DFT results

| formula | symmetry | case | lab value | functional | remark | result |
|---|---|---|---|---|---|---|
| orthorhombic lutetium orthoaluminate (LuAlO3) | Imma | - | - | PBE0@PBE | - | computed VBM–CBM gap 7.11 eV |
| tetragonal NaZn2Ta3O10 | P4/mmm | - | - | SevenNet-l3i5+D3(BJ) (machine-learned potential) | - | lowest zone-center optical phonon frequency (negative if imaginary) -125.1 1/cm |
| perovskite lanthanum scandium oxide | - | +4.5% [100] uniaxial strain, lateral dimensions fixed | - | MACE-MPA-0 (machine-learned potential) | - | lowest zone-center optical phonon frequency (negative if imaginary) 82.02 1/cm |
| Cs2LiIrC6N6 | Fm-3m | - | - | HSE06@PBE | - | computed smallest valence-to-conduction band gap at the same k-point 7.075 eV |
| tetragonal zinc monoselenide (ZnSe) | P4/nmm | +3% (001) biaxial strain | unstrained ZnSe (F-43m): electronic permittivity = 5.7 | PBE+D3(BJ) | doubtful | average high-frequency dielectric constant 8.111 |
| tetragonal LiCa2InO4 | P4/mmm | - | - | MACE-MPA-0 (machine-learned potential) | - | formation energy per atom -2.12 eV per atom |
| Au4C3 | R-3m | - | - | PET-MAD-S 1.6 (machine-learned potential) | without LO-TO splitting | highest Γ-point phonon frequency 493 1/cm |
| tetragonal Pb2TiSiO6 | P4/mmm | - | - | SevenNet-0 (machine-learned potential) | - | formation energy per atom -2.08 eV per atom |
| face-centered cubic platinum | - | - | plasma energy = 6.6 eV (300 K, infrared Drude fit) | r²SCAN+rVV10 | - | electronic DOS in a window of about ±0.2 eV centered on the Fermi energy 1.730 states/eV per atom; Fermi-surface average of v_F 4.340 10⁵ m/s; direction-averaged Drude plasma frequency 8.936 eV; mean ρ_0 × λ over crystal directions 3.550 10⁻¹⁶ Ω m² |
| ferroelectric LiNbO3 | R3c | - | C33 = 245 GPa (single crystal, constant field), C44 = 59.5 GPa (single crystal), Poisson's ratio = 0.25, longitudinal speed of sound = 6570 m/s, or 6.57 km/s, transverse speed of sound = 3.777 km/s (trigonal, single crystal, 293 K, Hill average of single-crystal constants, adiabatic, resonance), Debye temperature = 503 K | DFT (PBE) | - | C33 213.9 GPa; C44 45.73 GPa; ν (Hill average) 0.273; polycrystalline P-wave velocity 6.261 km s⁻¹; speed of sound (shear waves, polycrystal) 3.500 km s⁻¹; Debye temperature from elastic constants 523.2 K |
| Rb2Ca2AsSb | P4mm | +1.5% biaxial strain in the (001) plane, other dimensions held | - | DFT (PBEsol) | - | lowest zone-center optical phonon frequency (negative if imaginary) 37.75 1/cm |
| RbTa2O5 | Pmmn | on the lattice of RbV2O5 | - | WC | - | electronic DOS in a window of about ±0.4 eV centered on the Fermi energy 0.201 states/eV per atom |